First-principles data

formula & symmetry & case & theory & remark & result \\
\hline
amorphous InGaZnO$_4$ & - & O atom (bonded to 2 Ga and 1 Zn; 3.05 Å from the defect) at an O vacancy (charge 0; the missing O was bonded to 2 In and 2 Zn; nearest metals In at 1.7 Å, Zn at 1.8 Å, In at 2.4 Å, Ga at 3.0 Å and Zn at 3.5 Å) & DFT-r2SCAN & not checked against measurements; a learned potential made the glass; includes a lasting rearrangement of the glass; with the core hole its sign may differ & initial-state O 1s binding energy relative to the average for oxygen in the defect-free film 0.46 eV; O 1s BE shift (initial state only, same atom, defective minus pristine) -0.23 eV \\
amorphous SiO$_2$ bearing 4.1 OH groups per square nanometer & - & O atom (in a molecule with no bond to the surface; bonded to C; one of 6 alike) of intact adsorbed dicobalt hexacarbonyl tert-butylacetylene, adsorption density 0.69 nm⁻² & r²SCAN on r²SCAN+rVV10 geometries & one small patch, and a learned potential made the glass; the surface is metastable, as it has a lower form & initial-state Bader charge of O (no core hole) -1.14 e; Bader charge of O with the core hole (hole charge included) -0.68 e; adsorbate Bader electron gain in the core-hole state (overstates charge transfer) 0.05; difference between the highest and lowest initial-state O 1s shifts of like atoms 0.26 eV \\
cubic Cu & Fm-3m & Ag on Cu's site at the extrinsic stacking fault on (111) & PBEsol on r²SCAN geometries & not checked against measurements & segregation energy at the site closest to the fault plane (negative = bound) -0.007 eV; ΔE$_{seg}$ (most favorable site near the fault, negative = segregation favored) -0.010 eV \\
monoclinic HfO$_2$ & P2$_1$/c & oxygen–hafnium divacancy (V$_{O}$–V$_{Hf}$), charge -1, spin 1/2, on the O site with 3 Hf at a mean 2.08 Å, about C1 symmetry, nucleus: Hf with 7 O at 2.04 to 2.26 Å, 4.6 Å from the atom with the most spin & DD-PBE0 on HSE06 geometries & this charge is never the stable one & spin-up minus spin-down electron count in the atom's Voronoi cell 0.002 electrons \\
H interstitial in amorphous In-Ga-Zn-O (In:Ga:Zn = 1:3:2) & - & 168-atom supercell, sample 7 & DFT-HSE06 & a learned potential made the glass; the activation energy is too high, to judge by measurements & E$_m$ (long-range, from the deepest site), q = +1 1.14 eV \\
SiCl$_3$* → SiCl$_2$* + Cl* on the Ni/Si-terminated NiSi(010) surface (lattice parameters b < a < c) & - & - & rev-vdW-DF2 & this method missed its lab check & activation energy from the adsorbed reactant 0.10 eV \\
an isolated pair of neutral Ni and Cd atoms & - & lowest electronic state found, relative to the separate atoms & scalar-relativistic LDA & not checked against measurements & potential energy of interaction with the atoms 2.2 Å apart -0.856 eV; potential energy of interaction with the atoms 2.4 Å apart -1.126 eV \\
single Ta adatom on clean AlN(10-10) & - & unreacted with the surface & HSE06+D3(BJ)//r²SCAN+rVV10 & the same calculation in r2SCAN+rVV10 missed its lab check & adatom adsorption energy vs. free atom, sign chosen so that positive means bound 4.60 eV \\
thermal ALD of Ru on Ru(0001) from Ru(PhEt)(chd), then O2, then NH3 & - & doses: 10 Pa for 2 s then 100 Pa for 10 s then 100 Pa for 10 s, with 5 s purges, PhEt: ethylbenzene, chd: 1,3-cyclohexadiene & a mean-field microkinetic model on optB88-vdW//rev-vdW-DF2 (worse than guessing on published processes) & this model missed its lab check; the model has no sink for the precursor's carbon, so any that stays limits growth; self-limited growth, with solid RuO2 favoured; may be a numerical spike & net Ru deposition per ALD cycle at 200 °C 1.1 atoms/nm² \\
bixbyite In2O3 & Ia-3 & F on O's site, charge +1, C1 symmetry, atom: the defect's F, with 4 In and 2 O as neighbours & DFT-r2SCAN & - & single-atom spring constant k$_{max}$ along the stiffest direction with all other atoms clamped 9.48 eV/Å²; self-force constant along the middle principal axis with the rest of the lattice frozen 4.62 eV/Å²; on-site force constant along the softest direction (all other atoms fixed) 3.72 eV/Å² \\
aqueous conversion of [LaF(OH)(H2O)6]⁺ (distorted dodecahedral, singlet) to [LaF(OH)(H2O)2]⁺ (tetrahedral, singlet) & - & balancing H2O in the liquid state & r²SCAN-D4/SMD//B3LYP-D4 with no outer waters & not checked against measurements & Gibbs energy change under standard-state conditions at 25 °C 4.1 kJ/mol \\
Ge–Si oxidation reaction between HO$_2$⁻ and the GeH(GeH$_3$)$_2$–SiH$_3$ molecular cluster model of SiGe in aqueous solution & - & stepwise oxidative pathway, 1 M etchant, 3 added explicit waters & r²SCAN-D4/SMD//B3LYP-D4 & this method missed its lab check; the change with temperature is unreliable; ωB97M-V's barriers for Ge and SiGe are far above those from measured etch rates & log10(k$_{Eyring}$/s⁻¹) per bond at 80 °C with 1 mol/L etchant 6.3 \\
BF$_3$ on pristine cubic (bixbyite) Y$_2$O$_3$(111) & - & molecular adsorbate, areal density 0.52 nm⁻² & r²SCAN+rVV10 & not checked against measurements & E$_{ads}$ (negative for stable adsorption) -2.94 eV \\
bare TiN(100) surface & - & Cl atom (bonded to Ta) of intact adsorbed TaCl5, adsorption density 0.86 nm⁻² & PBEsol ΔSCF on r²SCAN+rVV10 geometries & its lab check passed, but had no case like this; a charge-transfer final state, so the main line may lie higher & Cl 2p3/2 BE (vs. E$_F$, one-point calibration to experiment) 197.99 eV \\
fluorine-terminated m-ZrO$_2$(-111) with a F surface density of 18.0 nm⁻² & - & ligand transfer F* + Ga(NMe2)3 → NMe2* + GaF(NMe2)2, which hands NMe2 to a top Zr atom (originally bonded to 5 F and 3 O), 1.33 nm² surface cell & r²SCAN+rVV10 & not checked against measurements; the starting site has a lower form; the surface is metastable, as it has a lower form & energy of adsorption before the reaction step (negative if bound) -1.15 eV; energy change of reaction, separated reactants to products after desorption 0.39 eV; energy of the adsorbed product state with respect to the separated reactants -1.23 eV; desorption energy of the volatile product 1.63 eV; E$_{rxn}$ for the most stable form of the surface found, isolated reactants to isolated products 0.24 eV \\
NiAl (CsCl prototype) with Ni replaced by Al at the asymmetric Σ27 (1 -4 1)//(-11 -4 5) 35.4° grain boundary & - & lowest-energy of the configurations sampled, 7.66 antisite atoms nm⁻² & LAK + Landauer transport & the same calculation in r2SCAN missed its lab check on pure metals' clean boundaries; may depend on the cell's size & areal resistance 1.31 fΩ m²; R̄ (incident from (1 -4 1) grain) 56.5 %; R̄ (incident from (-11 -4 5) grain) 57.6 %; area-normalized Landauer conductance 0.4358 ×10¹⁵ S/m² \\
wurtzite ZnO with 25% Mg on the cation sublattice & - & zero external stress, random alloy modelled by one Zn$_{36}$Mg$_{12}$O$_{48}$ SQS & DFT-r2SCAN & not checked against measurements & k_t² 10.5 % \\
rutile SnO$_2$ & - & Pd atom occupying a Sn lattice site (Pd$_{Sn}$), chemical potentials referenced to the elemental phases & r²SCAN with HSE06 band edges & not checked against measurements & formation energy (E$_F$ = E$_g$/2) 4.55 eV; equilibrium charge state for a mid-gap Fermi level 0.00 e \\
the reactant complex of the gas-phase oxidative addition Rh(CH2CHCH2)(CO) + HI → RhH(CH2CHCH2)I(CO) & - & singlet & PW6B95-D3(BJ)//ωB97X-D3(BJ) & not checked against measurements & enthalpy change from the free reactants at 298 K -79.2 kJ/mol \\
PF on Si-terminated tetragonal MoSi$_2$(112) & - & - & rev-vdW-DF2 & - & shortest P-Si distance (adsorbate P, surface Si) 2.26 Å; F–P bond length in the adsorbate 1.65 Å \\
6.25 cat.% La + 6.25 cat.% Ga co-doped tetragonal Hf$_{0.5}$Zr$_{0.5}$O$_2$ (P42/nmc) with compensating O vacancies on 3.12% of O sites & - & zero external stress, random alloy modelled by one Hf$_{14}$Zr$_{14}$La$_2$Ga$_2$O$_{62}$ SQS & r²SCAN+rVV10 & the tetragonal cell is distorted, and is tetragonal only on average; the cell is held, and may deform if free & Z*(La), mean 4.26 e; Z*(Hf), mean 5.23 e; Z*(Zr), mean 5.30 e; Z*(Ga), mean 3.26 e; Z*(O), mean -2.62 e \\
silicon (100)-(2×1) with a single hydrogen on each dimer atom & - & etch step (*Si)2(*SiH)SiH + F2(g) → (*Si)2(*SiH)SiF + HF(g) (F2 replacing H), 1.18 nm² surface cell & RPBE//r²SCAN+rVV10 & r2SCAN+rVV10 missed its lab check on barriers; a lower path may exist; no saddle was found & overall energy barrier, desorption included (largest energy rise from any state to any later state) 0.07 eV \\
wurtzite zinc monoxide & No. 186 & substitutional K on the Zn site, net magnetization 1 μB (q = 0), 0 μB (q = -1) & HISS & such values missed their lab check & ΔE$_{rel}$ at q = 0, initial geometry q = -1 0.90 eV; HR factor, q = 0, starting at the q = -1 geometry 33; effective phonon energy ħΩ in charge state 0, along the 0/-1 configuration coordinate 23 meV; ΔE$_{rel}$ at q = -1, initial geometry q = 0 1.12 eV; HR factor, q = -1, starting at the q = 0 geometry 34; effective phonon energy ħΩ in charge state -1, along the 0/-1 configuration coordinate 30 meV \\
tetragonal (P42/nmc) ZrO2 with Ga on 12.5% of the cation sites and Nb on 12.5% of the cation sites & - & stress-free, one quasi-random Zr24Ga4Nb4O64 cell & r²SCAN+rVV10 & the tetragonal cell is distorted, and is tetragonal only on average & mass density 6.012 g/cm³ \\
CCCCC on Si-terminated C54-TiSi$_2$(111) & - & - & rev-vdW-DF2 & this method missed its lab check & ΔE$_f$ [CH$_4$(g)/H$_2$(g) reference] 8.01 eV \\
CH$_3$Br(ads) → CH$_3$(ads) + Br(ads) on the Mo(110) surface & - & - & optB88-vdW//rev-vdW-DF2 & the same calculation in rev-vdW-DF2 missed its lab check & activation energy from the adsorbed reactant 0.32 eV; transition-state energy referenced to the vapour-phase reactant -0.61 eV \\
the gas-phase oxidative addition RhCl(PF3)2 + H2O → RhH(OH)Cl(PF3)2 & - & - & ωB97X-D3(BJ) & a species has a lower, rearranged form & net atomic charge of Rh in the product from Hirshfeld population analysis 0.27 e \\
RuH$_2$(PF$_3$)$_3$* ⟶ RuH$_2$(PF$_3$)$_2$* + PF$_3$* dissociation on the mixed Ru/Si-terminated (110) facet of RuSi (CsCl type) & - & - & harmonic transition-state theory on optB88-vdW//rev-vdW-DF2 & the same calculation in rev-vdW-DF2 missed its lab check on barriers & lg(k$_{fwd}$/s⁻¹) at 200 °C 4.9; lg(k$_{fwd}$/s⁻¹) at 300 °C 6.1; lg(k$_{fwd}$/s⁻¹) at 400 °C 7.0; log10 k$_b$ (s⁻¹ per site, unit coverages) at 300 °C 2.2 \\
sinoite (Si$_2$N$_2$O) & - & H-N pair (H$_{i}$–N$_{O}$), charge +1, spin 1/2, about Cs symmetry, nucleus: Si with 1 O at 1.62 Å and 3 N at 1.72 to 1.73 Å, 3.84 Å from the atom with the most spin, mean of 2 alike & r²SCAN on HSE06 geometries & - & spin-up minus spin-down electron count in the atom's Voronoi cell 0.000 electrons \\
a-Si$_3$N$_4$ with an areal density of 4.3 per nm² for NH$_2$ and 4.3 per nm² for NH & - & reaction N-H* + Hf(OtBu)4 → N-Hf(OtBu)3* + tBuOH (Hf(OtBu)4 = tetrakis(tert-butoxo)hafnium) at a full inhibitor layer of butanal (bound by butanal → C4H8O*; 0.9 per nm²), cell footprint 1.16 nm², gas pressure set to 10 Pa & transition-state theory on optB88-vdW//r²SCAN+rVV10 & not checked against measurements; an unconfirmed saddle; its edge-sharing tetrahedra may be unusually reactive; one patch of a glass that a learned potential made; the slab has a lower form; with estimated vibrations & log k$_b$ (base 10, backward reaction, s⁻¹) at 250 °C 7.7; log10 of the reaction probability at 250 °C -0.6 \\
Sc-doped m-ZrO$_2$ (P21/c), 6.25 cat% Sc, with 1.56% compensating O vacancies & - & zero external stress, random alloy modelled by one Zr$_{30}$Sc$_2$O$_{63}$ SQS & DFT-r2SCAN & not checked against measurements & shortest pseudocubic lattice parameter 5.159 Å; second-longest pseudocubic lattice parameter 5.212 Å; longest edge of the pseudocubic cell 5.330 Å \\
Sn on In's site beside a vacancy of Se in free-standing monolayer InSe & - & - & r²SCAN+rVV10 + spin-orbit coupling & such values missed their lab check & (-1/0) charge transition level above the VBM 1.51 eV; (-1/0) charge transition level below the CBM 0.54 eV; (0/-1) charge transition level relative to the vacuum level -4.73 eV \\